First-principles data

Task: estimate the SCAN result for 2H delafossite CuInO2.
Answer: hole mass (harmonic mean over directions) 2.825 m_e